First-principles data

Compound; Space group; Theory; Density of states within about 0.4 eV of the Fermi level [states/eV per atom]; Shear modulus (Hill average) [GPa]; Young's modulus (Hill average) [GPa]; Elastic constant C11 [GPa]; Elastic constant C12 [GPa]; Elastic constant C13 [GPa]
Ca7Sb3O2; I4/mmm; GGA-PBEsol; 0.417; 28.87; 73.06; 101.0; 36.31; 39.33